First-principles data

LDA run on InGaYN3 (space group Cm) finished: hole mass (harmonic mean over directions) = 1.721 m_e
LDA run on PdKCsBr4 (space group Pmmm) (remark: doubtful) finished: hole mass (harmonic mean over directions) = 3.164 m_e
revPBE run on LiTaO3 (space group C2/m) finished: hole mass (harmonic mean over directions) = 1.769 m_e
r2SCAN run on Al4ScYN6 (space group Cm) finished: hole mass (harmonic mean over directions) = 0.507 m_e, energy of mixing from YSc5N6 and YAl5N6 in the C2/m structure = 76.04 meV/atom
rVV10 run on r-BN, ultrathin sheet, 4 ML finished: hole mass (harmonic mean over directions) = 1.042 m_e
PBEsol run on Li4H3O3Cl (space group P2_1/m) (remark: doubtful) finished: hole mass (harmonic mean over directions) = 4.342 m_e
PBE run on AlIn5P5As (space group P1) finished: hole mass (harmonic mean over directions) = 0.172 m_e, energy of mixing from In6P5As and Al6P5As in the R3 structure = 5.613 meV/atom
PBE+D3(BJ) run on AgLi2Sb (space group Cmcm) (remark: doubtful: the gap is so narrow that the bands may be inverted) finished: hole mass (harmonic mean over directions) = 0.143 m_e
PBE+D3(BJ) run on Al4AsSb3 (space group R3m) finished: hole mass (harmonic mean over directions) = 0.185 m_e
LDA run on GaBAl4N6 (space group Cm) finished: hole mass (harmonic mean over directions) = 0.751 m_e
r²SCAN+rVV10 run on Be3ZnSSe3 (space group R3m) finished: hole mass (harmonic mean over directions) = 0.410 m_e
PBEsol+D3 run on zinc-blende BeSe (space group F-43m) finished: hole mass (harmonic mean over directions) = 0.340 m_e
r2SCAN run on HfTiNi2Sn2 (space group Pmn21) finished: hole mass (harmonic mean over directions) = 0.681 m_e, shear modulus (Hill average) = 80.87 GPa, Young's modulus (Hill average) = 202.7 GPa, Poisson's ratio (Hill average) = 0.254, longitudinal speed of sound in a polycrystal = 5.229 km/s
rev-vdW-DF2 run on SnPtS4 (space group C2/m), sheet, 2 layers finished: hole mass (harmonic mean over directions) = 0.459 m_e
WC run on Ca6AsNSb2 (space group Fm-3m) finished: hole mass (harmonic mean over directions) = 0.156 m_e, shear modulus (Hill average) = 34.51 GPa, Young's modulus (Hill average) = 83.72 GPa, highest zone-centre vibration of the computed cell = 400.3 cm⁻¹, Poisson's ratio (Hill average) = 0.213, longitudinal speed of sound in a polycrystal = 5.137 km/s
PBE run on Sr3Ca2O5 (space group C2/m) finished: hole mass (harmonic mean over directions) = 0.815 m_e
PBE+D3 run on In3AlO6 (space group R3) (remark: doubtful) finished: hole mass (harmonic mean over directions) = 2.693 m_e
BLYP run on beta-AlGaO3 (space group C2/m) finished: hole mass (harmonic mean over directions) = 4.059 m_e
r2SCAN run on ordered TlCl0.5Br0.5 (space group R-3m) (remark: doubtful) finished: hole mass (harmonic mean over directions) = 0.392 m_e
r²SCAN+rVV10 run on InBGaAl2P5 (space group R3m) finished: hole mass (harmonic mean over directions) = 0.343 m_e
PBEsol run on Ge2HfSiN4O2 (space group P1) finished: hole mass (harmonic mean over directions) = 3.609 m_e
r²SCAN+rVV10 run on ordered GaSe0.5S0.5 (space group C2/m), ultrathin sheet, 1-layer-thick film finished: hole mass (harmonic mean over directions) = 3.145 m_e
PBEsol run on Tl2SrPbI6 (space group C2/m) finished: hole mass (harmonic mean over directions) = 1.286 m_e, highest zone-centre vibration of the computed cell = 131.7 cm⁻¹, energy of mixing from TlPbI3 and TlSrI3 in the Cmcm structure = 1.292 meV/atom
PBE+D3 run on GaAl6BAs8 (space group P3m1) (remark: doubtful: the gap is so narrow that the bands may be inverted) finished: hole mass (harmonic mean over directions) = 0.204 m_e